Computed values

- Zn6S5Te (C2, no. 5): Stillinger-Weber (force field) volume 21 Å³/atom
- SrAu2ZnAl (F222, no. 22): PET-OMat-S (machine-learned potential) volume 22 Å³/atom
- Ta2SnTe6 (C2/m, no. 12): r2SCAN+rVV10 volume 29 Å³/atom
- Pd8Au (C2/m, no. 12): GFN1-xTB (tight binding) volume 16 Å³/atom
- Mn2CoNi (I-4m2, no. 119): PBEsol (remark: doubtful) volume 11 Å³/atom
- At2Br5Cl (Cm): rVV10 volume 35 Å³/atom
- MoCo3SiGe3 (P1, no. 1): PBEsol volume 13 Å³/atom
- Fe2P-type Pt2Ge (P-62m, no. 189): r2SCAN+SOC volume 15 Å³/atom